First-principles data

TaMoSi<sub>2</sub>C<sub>4</sub> [#156], at 6 GPa / DFT (PBEsol) / DOS within ~0.2 eV of E<sub>F</sub> 0.382 states/eV per atom
HfNbZn<sub>6</sub> [#123] / WC / DOS within ~0.2 eV of E<sub>F</sub> 0.500 states/eV per atom
BaMgIn3 [I-4m2], at 2 GPa / r2SCAN meta-GGA / DOS within ~0.2 eV of E<sub>F</sub> 0.297 states/eV per atom
La<sub>2</sub>Rh<sub>4</sub>CoBi<sub>3</sub> [#115] / HSE06 hybrid DFT / DOS within ~0.2 eV of E<sub>F</sub> 0.377 states/eV per atom / maximum local spin moment 2.161 Bohr magnetons
Pt<sub>5</sub>CuP [#123], +2.4% uniaxial strain along [100], other dimensions held / BEEF-vdW / DOS within ~0.2 eV of E<sub>F</sub> 0.848 states/eV per atom / energy relative to the unstrained structure 6.568 meV atom⁻¹ / σ (uniaxial, tension positive) 5.718 GPa
CoInGe [P4/nmm] / vdW-DF2 / DOS within ~0.2 eV of E<sub>F</sub> 0.422 states/eV per atom / spin polarisation in the vicinity of the Fermi level 9.64 % / maximum local spin moment 0.579 Bohr magnetons / spin-orbit-induced magnetic anisotropy energy (positive for an easy axis) 0.031 meV atom⁻¹ / magnetocrystalline anisotropy constant K (K > 0 for an easy axis) 0.311 MJ/m³ / orbital magnetic moment of the most magnetic element 0.043 Bohr magnetons
Sn<sub>3</sub>S<sub>2</sub>Te<sub>4</sub> [#156] / TM / DOS within ~0.2 eV of E<sub>F</sub> 0.265 states/eV per atom
Hf<sub>3</sub>VC<sub>3</sub>N [#160] / HSE06 hybrid DFT / DOS within ~0.2 eV of E<sub>F</sub> 0.120 states/eV per atom